Simulation summary

Formula; Symmetry; Case; Method; Remark; Result
substitutional Re on the Mo site with an adjacent H adatom in freestanding single-layer 2H-MoTe₂; -; -; r2SCAN+rVV10; "the same atoms are lower as another defect; such values missed their lab check"; "transition level ε(−1/0) measured from the VBM 1.11 eV; transition level ε(−1/0) measured down from the CBM 0.06 eV; defect level ε(0/-1) with respect to the vacuum level -3.96 eV"
HCl/Si(100) at a coverage of 3.4 HCl per nm², starting from the clean p(2×2) buckled-dimer surface; -; reaction HCl(g) → HCl(surface, split or whole), A = 1.18 nm² per surface cell; r2SCAN+rVV10; this method missed its lab check on metals; "mean differential reaction energy over the range from zero to this coverage -3.00 eV; mean reaction energy between 1.7 nm⁻² and this coverage -3.04 eV"
a-InGaO (In:Ga = 3:1); -; O atom (bonded to 2 In and 1 Ga at 1.84 to 2.15 Å) (the higher in coupling of 2 such), quenched structure 3, no defects; HSE06 on r2SCAN geometries; "such values missed their lab check; a learned potential made the glass"; ¹⁷O C_Q 5.18 MHz
short-circuited Pt(111)/wurtzite AlN(0001)/Pt(111) capacitor; -; film thickness 6 cation planes, face-centered cubic platinum strained in-plane to match the film, atomically sharp interfaces, single-domain state; PBEsol on r2SCAN+rVV10 geometries; "the same calculation in r2SCAN+rVV10 missed its lab check; the film is so thin that its interfaces distort its middle; an electrode reconstructed; includes any change in the interface's bonding"; ferroelectric modulation of the electron barrier height (polarisation away from minus towards the electrode) -0.01 eV
amorphous multicomponent oxide with In, Ga and Zn cations in a mole ratio of 10:1:1; -; O atom (bonded to 3 In at 2.00 to 2.15 Å), quenched structure 1, no defects; HSE06 on r2SCAN geometries; "such values missed their lab check; a learned potential made the glass"; ¹⁷O C_Q 5.29 MHz
L12 Ni₃Si; -; -; r2SCAN + Boltzmann transport with electron-phonon scattering; this method missed its lab check; "ρph(295 K) 35.2 μΩ·cm; electron mean free path at 295 K, ρλ/ρph 6.83 nm"
MoOF₃(a) → MoF₃(a) + O(a) on the Mo(321) facet; -; -; harmonic transition-state theory on RPBE//rev-vdW-DF2; -; "log10 of the forward rate coefficient in s⁻¹ at 200 °C 8.8; log10 of the forward rate coefficient in s⁻¹ at 300 °C 9.6; log10 of the forward rate coefficient in s⁻¹ at 400 °C 10.1; log10 of the site-normalized backward rate constant in s⁻¹ at unit coverages, 300 °C 5.0"
YCo₂B₂; I4/mmm; (100) surface orientation, [010] transport direction, no grain boundaries, purely diffuse surface scattering; r2SCAN + a Boltzmann size-effect model; "not checked against measurements; its bulk resistivity comes from a calculation that missed its lab check"; "electrical resistivity as a 5 nm thin film at 295 K 24.8 μΩ·cm; electrical resistivity as a 10 nm thin film at 295 K 20.0 μΩ·cm; electrical resistivity as a 20 nm thin film at 295 K 17.3 μΩ·cm"
planar-constrained hexagonal h-GaN doped with Hf on 12.5% of cation sites and charge-balanced by 4.17% cation vacancies; -; fully relaxed, single Ga₄₀Hf₆N₄₈ SQS; r2SCAN+rVV10; -; "mean Bader charge on Ga atoms 1.70 e; mean Bader charge on Hf atoms 2.38 e; mean Bader charge on N atoms -1.71 e"
β-Si₃N₄; P6₃/m; C_{Si}-Mg_{Si} complex, charge state -2, C1 symmetry; RPBE at r2SCAN's lattice; further local modes may be missing; length of the shortest C–N bond at the defect center 1.327 Å
CH₃C(C)CCH₂(a) → CH₃C(C)CCH(a) + H(a) on the Ru(0001) facet; -; -; rev-vdW-DF2; not checked against measurements; reaction energy for separately adsorbed reactants and products -0.32 eV
Al replacing Ga, plus added H, near the interface of an amorphous SiO₂ layer on amorphous InGaZnO₄; -; a-InGaZnO₄ side of interface 1, d = 0.3 Å; r²SCAN; "one site in one model; this method missed its lab check"; "r(O-H) at charge +1 1.010 Å; harmonic O-H stretching-mode wavenumber (q = +1) 2825 cm⁻¹; O-H stretch wavenumber with anharmonic correction, charge +1 2353 cm⁻¹; harmonic ν̃(O–D) for defect charge +1 2056 cm⁻¹; anharmonically corrected O-D stretch wavenumber for charge state +1 1811 cm⁻¹"
CuAl; C2/m; jump of one host Al atom into a neighboring Al vacancy, 2.85 Å jump with fractional vector 0.19, -0.5, 0.08, from the 4i Al site whose nearest neighbor is Cu at 2.43 Å to an equivalent one, cell with β = 125°; GGA-PBEsol; not checked against measurements; energy barrier Eb 0.46 eV
Au₂Be; I4/mmm; -; r2SCAN + SOC + Boltzmann transport; the same calculation in r2SCAN missed its lab check; "EMFP at 295 K, ∥ a (ρλ product / phonon-limited resistivity) 9.41 nm; phonon-limited electron mean free path at 295 K along the c axis, calculated as ρλ divided by the phonon-limited resistivity 9.34 nm; current-weighted electron mean free path along the a axis at 295 K 10.1 nm; λe along c (current-weighted, T = 295 K) 9.58 nm"
amorphous In-Ga-Zn oxide (In:Ga:Zn = 5:1:3); -; "O atom (bonded to 2 In, 1 Ga and 1 Zn; 2.74 Å from the defect) at interstitial H (charge -1; as H on metal; nearest metals Zn at 1.7 Å, In at 1.8 Å, Zn at 2.6 Å, Zn at 3.1 Å and Ga at 3.2 Å)"; r²SCAN; "not checked against measurements; a learned potential made the glass; usually not the lowest form at this charge; without the cell's charged background, about 0.2 eV higher per unit of positive charge; with the core hole its sign may differ"; "initial-state ΔBE(O 1s) vs. the O mean in the defect-free film 0.41 eV; O 1s binding energy shift in the initial-state approximation, relative to the same atom without the defect -0.10 eV"
gaseous ZnCl(OiPr); -; name: chloro(isopropoxo)zinc; ωB97M-V//ωB97X-D3(BJ); "not checked against measurements; the ion is at best metastable"; adiabatic ionisation potential (AIP) 9.36 eV